crystal  space group  system  theory  remark  result
decomposition of surface-bound IrO2 to surface-bound IrO and oxygen adatom on Ir(100)  -  -  harmonic transition-state theory on optB88-vdW//rev-vdW-DF2  the same calculation in rev-vdW-DF2 missed its lab check on barriers  log10 k_f(200 °C) in s⁻¹ 8.8; log10 k_f(300 °C) in s⁻¹ 9.5; log10 k_f(400 °C) in s⁻¹ 10.0; common logarithm of the rate constant of the back reaction in s⁻¹ per site, at 300 °C and unit coverages 2.8
non-crystalline In-Ga oxide of metal composition In:Ga = 3:1  -  O atom (bonded to 2 In and 2 Ga; 2.74 Å from the defect) at an O vacancy (charge +2; the missing O was bonded to 3 In; nearest metals In at 2.4 Å, In at 2.6 Å, In at 2.8 Å, In at 2.8 Å and Ga at 2.9 Å)  HSE06 on r2SCAN geometries  such values missed their lab check; a learned potential made the glass  ¹⁷O quadrupolar coupling constant C_Q 4.51 MHz
the reaction RhCl(CO)2* → RhCl(CO)* + CO* on Al/Rh-terminated RhAl(110) precovered with 15.8 Al per nm²  -  1.01 nm² cell  RPBE//rev-vdW-DF2  the barrier may be far too high, as the path may not begin at the reactant's lowest pose; the saddle has no imaginary mode on a rigid slab; the surface itself rearranges; the clean surface's value is doubtful  change in transition-state energy from the clean surface, with both energies relative to the gas -0.70 eV
reaction Ru(cymene)(chd)* → Ru(chd)* + cymene* on Ru(10-11)  -  chd: 1,3-cyclohexadiene, cymene: p-cymene  harmonic transition-state theory on RPBE//rev-vdW-DF2  an adsorbate's ring lies on the surface, and has nearly left its metal; the program warned about an electronic state; the path may rise further; only an estimate, as no saddle converged  common logarithm of the rate constant of the back reaction in s⁻¹ per site, at 300 °C and unit coverages -20.9
gaseous B(OMe)  -  name: methoxoboron  binary-encounter-Bethe (BEB) theory on G0W0 levels//ωB97X-D3(BJ)  not checked against measurements  total cross section for ionization by electron impact at 70 eV 6.34 Å²; total cross section for ionization by electron impact at 100 eV 6.23 Å²; total cross section for ionization by electron impact at 200 eV 5.03 Å²; total cross section for ionization by electron impact at 500 eV 3.00 Å²; total cross section for ionization by electron impact at 1000 eV 1.84 Å²
amorphous InGaZnO4 loaded with 6.0 nm⁻² HCl, starting from the bare surface  -  recoil ejection of ZnCl from the surface, kick along the outward normal to the group ZnCl as a whole, which has 1 Zn-O and 2 Zn-Cl bonds to the surface and whose Zn lies 1.76 Å below the highest atom, 1.16 nm² cell at 0 K  r2SCAN molecular dynamics  not checked against measurements; may be off, as the trajectory didn't conserve energy well; a learned potential made the glass; the threshold for a recoil of one of its atoms alone could be quite different  minimum recoil energy for the Zn to leave as ZnCl2 4.61 eV
zinc-blende ZnSe  F-43m  missing Se atom (VSe), net spin 0 μB at charge +2 and 1 μB at charge +1  HSE06 hybrid DFT  one charge is never the lowest (negative U)  mass-weighted lattice relaxation ΔQ between the +2 and +1 charge states 8.21 amu^½ Å; maximum displacement of any atom between the q = +2 and q = +1 geometries 0.75 Å
gaseous Pt(OH)(Me-amd)  -  name: (N,N'-dimethylacetamidinato)(hydroxo)platinum  ωB97X-D3(BJ)  -  zero-point vibrational energy (ZPVE) 3.984 eV
α-PdCl2, (110) surface  -  reaction PdBr2* → Pd vacancy + PdBr2(g) at a top Pd atom (originally bonded to 4 Cl), 1.55 nm² cell  HSE06-D3(BJ)//r2SCAN+rVV10  not checked against measurements; another spin state is close in energy  etch product desorption energy 5.74 eV
Ge DB (three Ge back bonds) with the DB atom replaced by B near the GeO2/Ge(001) interface  -  0.8 Å into the Ge from interface 1  HISS  one site in one model; not checked against measurements  passivation reaction energy (negative if exothermic) exchanging atoms with α-rhombohedral B and Ge (Fermi level at mid-gap of Ge) 1.00 eV
reaction of Mo(C6H6)2 gas with 6 NH3 gas to form solid molybdenum, 6 HCN(g) and 6 CH4(g)  -  -  optB88-vdW//rev-vdW-DF2  this method missed its lab check, putting depositions too far uphill  electronic contribution to the reaction energy 4.45 eV; free energy of reaction, ΔG_r, at 200 °C and a partial pressure of 1 bar for each gas -0.25 eV; free energy of reaction, ΔG_r, at 300 °C and a partial pressure of 1 bar for each gas -1.09 eV; free energy of reaction, ΔG_r, at 400 °C and a partial pressure of 1 bar for each gas -1.91 eV
amorphous In-Ga oxide (In:Ga = 1:5)  -  Ga atom (bonded to 4 O; 3.29 Å from the defect) at an O vacancy holding one H (charge -1; as H on metal; the missing O was bonded to 1 In and 2 Ga; nearest metals Ga at 1.4 Å, Ga at 1.6 Å, In at 2.4 Å, Ga at 2.8 Å and Ga at 3.4 Å)  HSE06 on r2SCAN geometries  such values missed their lab check; a learned potential made the glass; metals trap two of the electrons, and in HSE06 such forms are almost never as stable as charge +1  ⁷¹Ga quadrupole coupling constant (C_Q) -25.3 MHz
gas-phase ligand-exchange reaction Ir(CH3)3F3 + Al(CH3)3 → Ir(CH3)4F2 + Al(CH3)2F  -  -  transition-state theory with Eckart tunneling on PW6B95-D3(BJ)//ωB97X-D3(BJ)  not checked against measurements; part of the path wasn't followed, so the barrier may be higher; overstated, as the saddle lies below the reactants; the pair may be trapped as a complex; strong spin-orbit coupling is left out  log10 k_HPL at 100 °C (k in cm³/molecule/s) -9.5; log10 k_HPL at 200 °C (k in cm³/molecule/s) -9.5; log10 k_HPL at 300 °C (k in cm³/molecule/s) -9.9; log10 k_HPL at 400 °C (k in cm³/molecule/s) -10.5
GaN in the NaCl (B1) structure containing 12.5% zinc and 4.17% tungsten on the metal sites  -  stress-free, one quasi-random Ga40Zn6W2N48 cell  HSE06 on r2SCAN+rVV10 geometries  the same calculation in r2SCAN+rVV10 missed its lab check  relative energy with respect to the wurtzite phase 793.7 meV per formula unit
reaction CoCp(CO)2(g) + Si2H6(g) → CoSi2(s) + CpH(g) + 2 CO(g) + 5/2 H2(g)  -  -  r2SCAN+rVV10//rev-vdW-DF2  this method missed its lab check, putting depositions too far uphill  electronic contribution to the reaction energy -0.07 eV; free energy of reaction, ΔG_r, at 200 °C and a partial pressure of 1 bar for each gas -2.19 eV; free energy of reaction, ΔG_r, at 300 °C and a partial pressure of 1 bar for each gas -2.60 eV; free energy of reaction, ΔG_r, at 400 °C and a partial pressure of 1 bar for each gas -3.00 eV
the aqueous cleavage of the Si-N bond of SiF2-NH in the ring SiF2NH(SiH2NH) (a cluster model of silicon nitride) by HF  -  3 further explicit waters, etchant at 1 mol/L, associative path  LC-ωPBE-D3(BJ)/SMD//B3LYP-D4  this method missed its lab check  ΔG of the reactant complex vs. separated reactants (25 °C) 30.1 kJ/mol; ΔG at 25 °C from the separated reactants to the first transition state (Si–F bond formation with hydrogen transfer) 34.6 kJ/mol; relative Gibbs energy of intermediate 1 (adduct, 25 °C, separated reactants = 0) 18.6 kJ/mol; ΔG(IM2) relative to isolated reactants (adduct, T = 25 °C) -73.8 kJ/mol; product-complex free energy at 25 °C, referenced to the free reactants -134.5 kJ/mol
entrance-channel complex of the gas-phase WH(O)2Cl + AlH3 → WH2(O)2 + AlH2Cl exchange reaction  -  singlet  ωB97X-D3(BJ)  -  distance between the W and Cl atoms whose bond is broken in the reaction 2.25 Å; Mayer bond index of the W-Cl bond that the reaction cleaves 1.15; distance between the Al and H atoms whose bond is broken in the reaction 1.72 Å; Mayer bond index of the Al-H bond that the reaction cleaves 0.49; d(W–H) for the bond formed by the reaction 2.03 Å; Mayer bond index of the W-H bond that the reaction creates 0.42
the reaction Al(dmap)(CH3)* → Al(dmap)* + CH3* on Al-terminated NiAl(100)  -  dmap: 1-dimethylamino-2-propoxide  optB88-vdW//rev-vdW-DF2  this method puts whole depositions too far uphill  ΔE of reaction with adsorbates at infinite separation -0.36 eV
MgO  Fm-3m  S replacing O (SO), charge +1, spin 1/2, about D2h symmetry, nucleus: Mg with 5 O at 1.94 to 2.14 Å and 1 S at 2.32 Å, 2.32 Å from the atom with the most spin, mean of 4 alike  HSE06 hybrid DFT  the isotropic part lacks core polarization  isotropic HFCC of magnesium-25 1.94 MHz; axial component b of the ²⁵Mg hyperfine tensor (A_∥ = A_iso + 2b) -0.59 MHz
uncoated rutile-phase TiO2(110)  -  ordered monolayer of the thiol C11H25NS (R-SH → RS* + H*, R = 11-aminoundecyl, H* on a surface anion)  BEEF-vdW on rev-vdW-DF2 geometries  not checked against measurements; sensitive to the slab's thickness; a small difference, which magnifies errors; at one density or more, not every molecule is bonded to the surface; at one density or more, protons moved, so the layer isn't quite the equation's product  reaction energy per additional molecule as coverage goes from 3.49 to 5.23 nm⁻² (negative if favourable) -1.1 eV
H interstitial in amorphous In-W-O (In:W = 14:1)  -  156-atom sample no. 6  HISS  a learned potential made the glass; not checked against measurements  charge transition level ε(+1/-1) below the CBM using the lowest-energy site of each charge state (-1 state restricted to the hydride) -0.92 eV; E_c − E(+1/-1), lowest-energy site for each charge state -0.72 eV
AlN in the NaCl (B1) structure containing 6.25% magnesium and 2.08% molybdenum on the metal sites  -  stress-free, one quasi-random Al44Mg3MoN48 cell  r2SCAN+rVV10  not checked against measurements  a lattice parameter 4.059 Å
α-Ga2O3 (R-3c) with Mo on 3.12% of the Ga sites (1.3×10²¹ cm⁻³)  -  periodic array of neutral dopants, at the undoped r2SCAN lattice, no spin-orbit coupling  r2SCAN meta-GGA  not checked against measurements  theoretical mean energy of the majority-spin Mo d level in the gap relative to the VBM 2.80 eV; theoretical onset of the majority-spin Mo d-derived gap states above the VBM 2.75 eV; theoretical E_top(Mo d, majority spin, in gap) − E_VBM 2.88 eV; filling fraction of the majority-spin Mo d state in the bandgap 100 %; share on Mo of the majority-spin Mo d level in the gap 79 %
zircon (ZrSiO4)  -  Al replacing Si (AlSi), charge +1, spin 1, about C2 symmetry, nucleus: O with 1 Si at 1.63 Å and 2 Zr at 2.12 to 2.34 Å, 2.79 Å from the atom with the most spin, mean of 2 alike  DD-PBE0 on HSE06 geometries  a lower, rearranged state exists  isotropic hyperfine parameter a for ¹⁷O -2.65 MHz; ¹⁷O anisotropic hfi parameter (A∥ − a)/2 -2.99 MHz; C_Q(¹⁷O) 2.89 MHz; atomic spin population (Voronoi partitioning) 0.032 electrons
Si0.5Ge0.5(100)-(2×1):Cl (one Cl per dimer atom)  -  etch step (*Si)2SiCl2 + HCl(g) → (*Si)SiCl3 + *SiH (HCl breaking the Si-Si back bond; once the site has reacted with 1 HCl), at the Si that starts bonded to Cl at 2.06, Cl at 2.07, Si at 2.36 and Si at 2.38 Å, whose 2.38 Å bond breaks, 1.22 nm² cell  RPBE//r2SCAN+rVV10  not checked against measurements; includes the strain of a crowded layer; one random arrangement of the alloy  reactant adsorption energy (negative if bound) 0.07 eV; reaction energy from separated reactants to product at the most favorable site found 0.04 eV
Fe_4 cluster on α-cristobalite SiO2(101) (2.4 OSiMe3/nm², 2.4 OH/nm²)  -  lowest form found, unreacted with the surface  DFT (PBEsol)  the same calculation in r2SCAN+rVV10 missed its lab check; may include a change of the surface itself; an atom lies within the surface; rests on an intact structure that is metastable against reacting with the surface  energy gain per atom on clustering of isolated adatoms (positive if clustering is favorable) 2.36 eV; energy to remove one atom from the cluster as an isolated adatom 3.81 eV; E_f/atom, referenced to the bulk metal 2.64 eV; cluster binding energy per atom with respect to atoms in vacuum (> 0 if bound) 3.02 eV; E_2 + E_2 − E_N (adsorbed clusters, N the total number of atoms) 4.17 eV
amorphous HfO2 film on a monolayer of WS2  -  Hf atom (bonded to 7 O at 2.03 to 2.26 Å; 2.7 Å from the defect's centre; 4.8 Å into the amorphous HfO2 from the interface) at interstitial H (charge +1; 5.8 Å into the amorphous HfO2 from the interface) in a stack  HSE06 ΔSCF on HSE06+D3(BJ) geometries  atoms' shifts narrowly missed their lab check; one small model of the interface; the frozen core made Hf's shifts 21% too large in test molecules  E_B(Hf 4f, with defect) − E_B(Hf 4f, same atom without defect) 0.40 eV
an O vacancy near the interface of HfO2 on In-terminated InP(001)  -  3.3 Å into the amorphous HfO2 from interface 1, the upper cation-terminated (001) face of InP against HfO2, at a site bonded to 4 Hf  HISS  one site in one model; one charge is only metastable; the same calculation in HSE06 missed its lab check  ε(+1/0) − E_VBM, InP 2.20 eV
hydroxylated monoclinic HfO2(-111) slab carrying 2.3 bridging and 2.3 terminal OH groups per square nanometer  -  band of the Hf-O stretch of OH bonded to Hf (mixed with the torsion of OH bonded to Hf; 3 modes per cell) at the reacting site before the step O-H* + HfI4 → O-HfI3* + HI, 1.3 nm² cell  DFT (PBEsol)  such values missed their lab check in r2SCAN+rVV10; less sure, as it couples to atoms that were held  harmonic vibrational frequency (intensity-weighted average) 517 cm-1
clean (110) surface of GaAs  -  surface As atom (bonded to H and 3 Ga; 0.4 Å below the adsorbate-free surface's top heavy atom) beside the adsorbed product of the step MeOH → OMe* + H* (MeOH dissociates at a bond to H), coverage 0.74 per nm²  PBEsol ΔSCF on r2SCAN+rVV10 geometries  its lab check passed, but had no case like this; its calibration, in a metal, may not carry over; the product may have lower forms  As 3d5/2 binding energy (referenced to the vacuum level of the adsorbate-free surface, calibrated to one measured line) 46.32 eV
amorphous HfO2 with one added Pd atom  -  mean over cells' lowest sites  HSE06 on r2SCAN geometries  not checked against measurements; a learned potential made the glass  charge-state transition level (+1/+2) referenced to the VBM 2.26 eV; charge-state transition level (0/+1) referenced to the VBM 2.73 eV
amorphous In-Ga oxide (In:Ga = 1:1)  -  O atom (bonded to 3 In; 3.25 Å from the defect) at interstitial H (charge -1; as H on metal; nearest metals Ga at 1.8 Å, In at 2.1 Å, In at 2.3 Å, In at 3.0 Å and Ga at 3.3 Å)  LAK on r2SCAN geometries  such values missed their lab check; a learned potential made the glass; usually not the lowest form at this charge  ¹⁷O quadrupolar coupling constant C_Q 4.42 MHz